First-principles data

Formula  Space group  System  Theory  Remark  Result
bare InSb(110)  -  reaction CBr4(g) → CBr3* + Br* (dissociative adsorption; CBr3 goes to the Sb atom and Br to the In atom) at two bonded surface atoms (bare In and bare Sb), slab model with a 1.80 nm² lateral cell  RPBE//r²SCAN+rVV10  r2SCAN+rVV10 missed its lab check on barriers; its electronic state is in doubt  energy barrier measured from an intermediate 0.56 eV; apparent activation energy (TS relative to the separated reactants) 0.58 eV; E_rev‡, largest minimum-to-saddle rise 1.60 eV
Al7BN8  No. 8  chromium-for-aluminum substitution, ordered alloy, Wyckoff position 4b, coordinated by 4 N at an average distance of 1.90 Å  DD-RSH-CAM  -  distance between Cr and its nearest neighbor N in the -3 charge state 2.05 Å; off-centre displacement of the Cr atom at charge -3 0.36 Å
AlP (F-43m) with Se on 1.56% of the P sites (3.8×10²⁰ cm⁻³)  -  periodic array of neutral dopants, at the undoped r2SCAN lattice, no spin-orbit coupling  LAK on r²SCAN geometries  not checked against measurements  energy shift on doping of the lowest component of the split conduction band minimum -0.098 eV; spectral weight carried by the lowest level arising from the conduction-band-edge splitting 32 %; doping-induced shift of the second-lowest level of the split conduction band edge 0.005 eV; unfolded spectral weight of the second-lowest component of the split conduction band minimum 67 %
β-Ga2O3  No. 12  selenium-for-oxygen substitution, O site, CN = 3 (Ga), d_avg = 1.91 Å, M = 1 μB (q = +3), 0 μB (q = +2)  HSE06  one charge is never the lowest (negative U)  charge-state transition level (+3/+2) referenced to the VBM 0.78 eV; charge-state transition level (+3/+2) under the CBM 3.43 eV
gaseous Ga(iPr)2  -  name: diisopropylgallium  binary-encounter-Bethe (BEB) theory on G0W0 levels//ωB97X-D3(BJ)  not checked against measurements  total cross section for ionization by electron impact at 8 eV 0.223 Å²; total cross section for ionization by electron impact at 10 eV 0.816 Å²; total cross section for ionization by electron impact at 12 eV 1.49 Å²; total cross section for ionization by electron impact at 15 eV 3.86 Å²; total cross section for ionization by electron impact at 20 eV 8.88 Å²; total cross section for ionization by electron impact at 30 eV 15.8 Å²
OsSi  No. 221  freestanding 1.91 nm (100) film, 13-atomic-layer slab with two Si-terminated surfaces  RPBE on rescaled r²SCAN geometries  this method missed its lab check on elements' work functions  work function 5.10 eV
uncovered (111) face of rhodium  -  surface Rh atom (bonded to 9 Rh, and to N of the adsorbate; 0.1 Å above the adsorbate-free surface's top heavy atom; one of 2 alike) beside the adsorbed product of the step NMe2* → MeN=CH2* + H* (earlier: NMe2 is adsorbed alone), θ = 1.01 nm⁻²  r²SCAN on r²SCAN+rVV10 geometries  the product may have lower forms  ground-state partial charge on Rh from Bader analysis 0.12 e; net Bader charge of the core-ionized rhodium atom, core-hole charge included 0.00 e
Hf substituting for one N atom 4.3 Å below the (100) surface of TiN  -  off-site relaxation of Hf  RPBE on rescaled rev-vdW-DF2 geometries  the same calculation in rev-vdW-DF2 missed its lab check on pure metals  E_f(Hf_N) with μ_Hf from bulk Hf and μ_N = E(NH3, g) − 3/2 E(H2) 10.42 eV
BP  No. 216  under uniaxial tension along [111], all other stress components relaxed  RPBE  the same calculation in r2SCAN missed its lab check  ideal tensile strength (ITS, first local maximum in true stress) 33.2 GPa
4H-SiC (space group P6₃mc) with 1.56% of the Si atoms replaced by Mn (7.6×10²⁰ cm⁻³)  -  neutral dopant in a periodic supercell, quasi-cubic site with 4 C neighbors, undoped r2SCAN lattice parameters, 3m site symmetry, without SOC  r2SCAN  not checked against measurements; another form is close in energy, and other methods may prefer it  shift on doping of the fourth-lowest level into which the conduction band edge splits (minority spin) 0.450 eV; spectral weight of the fourth-lowest level into which the conduction band edge splits (minority spin) 8 %
surface-bound PF3 on silicon-terminated Mo5Si3(110)  -  -  RPBE//rev-vdW-DF2  the same calculation in rev-vdW-DF2 missed its lab check on binding energies  harmonic ΔG_ads at 200 °C, 10 Pa 0.67 eV; harmonic ΔG_ads at 300 °C, 10 Pa 0.92 eV; harmonic ΔG_ads at 400 °C, 10 Pa 1.16 eV
ferroelectric orthorhombic HfO2  -  lanthanum-for-hafnium substitution adjacent to a tantalum-for-hafnium substitution, charge +1, spin 1/2, about C1 symmetry, nucleus: La with 8 O at 2.29 to 2.91 Å, part of the defect, 2.31 Å from the atom with the most spin  DD-PBE0 on HSE06 geometries  a lower, rearranged state exists; the electron may be partly the host's own; the isotropic part lacks core polarization  ¹³⁹La isotropic hyperfine coupling constant 125 MHz; b(¹³⁹La) (A∥ = a_iso + 2b) 47.3 MHz